Crystal	Space group	Functional	Result
Tl2GeF6 (thallium hexafluorogermanate)	P-3m1, trigonal	a calculation of effective masses (r2SCAN on HSE06's structure, without spin-orbit coupling)	mean hole effective mass mh* 2.18 mₑ; electron DOS mass 0.93 mₑ; smallest principal value of the conduction-band effective mass tensor 0.55 mₑ; effective electron mass mn* in the direction of largest mass 0.72 mₑ; interband spacing to the next-higher band at the electron band edge 1.73 eV; density of states effective mass of holes mdh 11.02 mₑ
ZnRb2O2	I4/mmm, tetragonal	r2SCAN+rVV10 with independent particles and HSE06's gap	IPA optical dielectric constant 2.89; νd 25.8; polarization anisotropy of the absorption onset 0.03 eV; linear absorption coefficient at a wavelength of 589 nm 0.00 per μm
BiTeBr (bismuth telluride bromide)	Pnma, orthorhombic	r2SCAN, of the electrons alone, at long wavelengths	Δn 0.695; refractive index 3.035
ScSe (scandium monoselenide)	P63/mmc, hexagonal	DFT (PBEsol)	electron-phonon resistivity at 300 K 34.3 μΩ·cm
Cs2Ge2Se5	C2/c, monoclinic	r2SCAN+rVV10 with independent particles and HSE06's gap	IPA optical dielectric constant 4.88; polarization anisotropy of the absorption onset 0.07 eV; photovoltaic efficiency limit for an absorber thickness of 500 nm 5.6 %; linear absorption coefficient at a wavelength of 589 nm 0.00 per μm
YSCl	Pnma	r2SCAN+D4	ρ 3.64 g/cm³
Ag2ZnI4	I-4	r2SCAN+rVV10	mean atomic volume 34.3 Å^3/atom
Hf2O	P-3m1, trigonal	anisotropic Eliashberg theory in PBEsol	anisotropic Eliashberg Tc 0.0 K